Computed values

r²SCAN gives chalcopyrite zinc silicon arsenide (I4̄2d) (P = 2 GPa) an atomic volume of 20.9 A^3/atom. GGA-PBEsol predicts that YTiNb₂Ge₂ (yttrium titanium niobium germanide) (P4mm) has an atomic volume of 18.7 A^3/atom.